Simulation summary

La4Pb2O (I4/mmm) was studied in r²SCAN, where its mean atomic volume equals 30.4 Å3/atom. Hf4RuN4 (I4/m) was studied in r²SCAN, where its electronic DOS in a window of about ±0.2 eV centered on the Fermi energy equals 0.445 states/eV per atom. Within PET-MAD-S 1.6 (machine-learned potential), LaAuZn2Si (Imm2) (-2.4% uniaxial strain along [100]) is found to have a strain energy per atom of 3.216 meV per atom and a uniaxial tensile stress (negative in compression) of -2.252 GPa. Within r²SCAN, Ca3Ag2Al (P4/mmm) is found to have a mass density of 3.977 g/cc, an average nearest-neighbor distance of 3.188 Å, a lattice parameter a of 3.630 Å, a length of lattice vector c of 11.50 Å and a mean distance between the aluminum site and the 8 closest atoms of 3.239 Å. Within LAK, Ba2IrPtS6 (Fm-3m) is found to have a ΔHf of -0.84 eV atom⁻¹. Within r²SCAN, Ag7Cu (P4/mmm) (+1% biaxial strain in the (110) plane) is found to have a lattice parameter a of 2.907 Å, a length of lattice vector c of 15.78 Å, a mass density of 10.20 g/cc, an average nearest-neighbor distance of 2.804 Å, a shortest bond length from Cu to its first coordination sphere of 2.666 Å and a longest center-to-vertex distance in the Cu coordination polyhedron of 2.907 Å. Hf4C3Se (Cmmm) was studied in r²SCAN, where its Debye temperature from elastic constants equals 460.6 K. Ta7Mo (C2/m) was studied in PET-OMat-S (machine-learned potential), where its lowest q = 0 optical phonon frequency ν_opt (minus sign if imaginary) equals 90.72 cm⁻¹. Within SOGGA, La3AuN3 (P4/mmm) (+0.75% uniaxial strain along [100]) is found to have a mean atomic volume of 17.8 Å3/atom. Within PBEsol+SOC, FeCuSbAsO6 (R3) is found to have a magnetic moment per atom of 0.30 Bohr magnetons per atom. Within GGA-PBEsol, Cs2YScO4 (P-3m1) is found to have a lowest q = 0 optical phonon frequency ν_opt (minus sign if imaginary) of 48.91 cm⁻¹, a ⟨ε∞⟩ of 4.456, a directionally averaged long-wavelength refractive index of 2.111 and a birefringence n∥ − n⊥ relative to the optic axis of -0.068. NiAgIr6 (P4/mmm) was studied in r²SCAN, where its elastic stiffness coefficient c13 equals 230.4 GPa, its elastic stiffness coefficient c33 equals 433.0 GPa, its elastic stiffness coefficient c44 equals 153.9 GPa, its highest spin magnetic moment among all atomic sites equals 1.048 Bohr magnetons, its Hill-averaged Poisson ratio equals 0.307 and its longitudinal sound speed in the polycrystalline material equals 4.959 km/s. Within rMS-RPBEl, V2Pt2S6TeSe (P1) (spins ferromagnetic) is found to have an electronic DOS in a window of about ±0.4 eV centered on the Fermi energy of 0.243 states/eV per atom, a spin polarisation of the electronic states near the Fermi level of 53.54 % and a highest spin magnetic moment among all atomic sites of 1.289 Bohr magnetons. Hf2C (P-3m1) was studied in HSE, where its electronic DOS in a window of about ±0.2 eV centered on the Fermi energy equals 0.490 states/eV per atom, its mean Fermi velocity ⟨vF⟩ equals 4.291 10⁵ m/s, its elastic stiffness coefficient c11 equals 346.6 GPa, its elastic stiffness coefficient c12 equals 68.01 GPa, its elastic stiffness coefficient c13 equals 50.96 GPa and its elastic stiffness coefficient c33 equals 291.8 GPa. Within TASK, CuGeF6 (P-31c) is found to have a magnetic moment per atom of 0.12 Bohr magnetons per atom. Within TPSS, KPbF3 (Pm-3m) is found to have a lowest q = 0 optical phonon frequency ν_opt (minus sign if imaginary) of -97.09 cm⁻¹. CoPt2 (Immm) (spins parallel) was studied in GGA-PBEsol, where its calculated electronic band gap equals 0.00 eV. Within GGA-PBEsol, PbMgSn3Se2Te3 (Amm2) (+1% biaxial strain in the (001) plane) (remark: doubtful: the gap is so narrow that the bands may be crossed or inverted) is found to have a calculated electronic band gap of 0.08 eV. CaBiSbB2O7 (R3) was studied in SCAN, where its electron effective mass m* equals 0.58 m₀. Within PBE0-1/3, Ba2HfZrF12 (C222) is found to have a calculated electronic band gap of 10.66 eV. Within rSCAN, BaFe2SnO6 (P4/mmm) is found to have a spin polarisation of the electronic states near the Fermi level of 35.33 % and a highest spin magnetic moment among all atomic sites of 3.408 Bohr magnetons. UFeGa5 (P4/mmm) was studied in GGA-PBEsol, where its ΔHf equals -0.27 eV atom⁻¹. Within HSE, Rb2BaZn2S4 (P-1) (P-1 order with 25% unlike pairs) is found to have a calculated electronic band gap of 2.82 eV. Ru2VO6 (P4_2/mnm) was studied in PET-OMat-S (machine-learned potential) (remark: doubtful: it relaxed to a cell whose proportions differ from the given one's by over 8%; without LO-TO splitting), where its top zone-centre optical mode equals 629 cm⁻¹.